First-principles data

| compound | space group | case | functional | remark | result | observed |
|---|---|---|---|---|---|---|
| PdAg4Cd2In | R-3m | - | DFT-PBE | - | electronic DOS in a window of about ±0.2 eV centered on the Fermi energy 0.293 states/eV per atom | - |
| AlSn | P-6m2 | - | WC | - | electronic DOS in a window of about ±0.2 eV centered on the Fermi energy 0.411 states/eV per atom | - |
| SnSi2 | I4/mmm | at a pressure of 3 GPa | DFT-PBEsol | - | electronic DOS in a window of about ±0.2 eV centered on the Fermi energy 0.450 states/eV per atom; mean Fermi speed 12.80 10⁵ m/s; H − H(Imma) 89.06 meV/atom | - |
| SrNbO3 | Imma | at a pressure of 5 GPa | RPBE | - | electronic DOS in a window of about ±0.2 eV centered on the Fermi energy 0.254 states/eV per atom | - |
| CaZn2PAs | P2/m | - | DFT-PBEsol | - | electronic DOS in a window of about ±0.2 eV centered on the Fermi energy 0.252 states/eV per atom | - |
| WC-type HfS | P-6m2 | - | DFT-PBE | doubtful | electronic DOS in a window of about ±0.2 eV centered on the Fermi energy 0.066 states/eV per atom | - |
| Ag2NiSn | P4/nmm | +3% biaxial strain in the (110) plane | DFT-PBEsol | - | electronic DOS in a window of about ±0.2 eV centered on the Fermi energy 0.505 states/eV per atom; avg. in-plane stress (+ = tension) 3.820 GPa | - |
| In3NPAs | P3m1 | (0001) plane strained biaxially by +1.5% | DFT-PBE | - | electronic DOS in a window of about ±0.2 eV centered on the Fermi energy 0.113 states/eV per atom; E_strain 3.586 meV/atom; avg. in-plane stress (+ = tension) 1.643 GPa | - |
| PdNiGe4 | R-3m | - | DFT (LDA) | - | electronic DOS in a window of about ±0.2 eV centered on the Fermi energy 0.393 states/eV per atom | - |
| V3Mn3Sn2 | Pm | - | AM05 | doubtful | electronic DOS in a window of about ±0.2 eV centered on the Fermi energy 0.842 states/eV per atom; spin polarisation of the electronic states near the Fermi level 6.98 %; largest atomic spin magnetic moment 1.699 μB | - |
| NiAs-type CrTe | P6_3/mmc | - | DFT (LDA) | - | electronic DOS in a window of about ±0.2 eV centered on the Fermi energy 0.770 states/eV per atom; mean Fermi speed 3.401 10⁵ m/s; spin polarisation of the electronic states near the Fermi level 35.56 %; largest atomic spin magnetic moment 2.919 μB | ordered moment = 2.45 μB (NiAs type, for Cr) |
| Hf2Ni2Al | P4/mbm | - | rSCAN | - | electronic DOS in a window of about ±0.2 eV centered on the Fermi energy 0.605 states/eV per atom | - |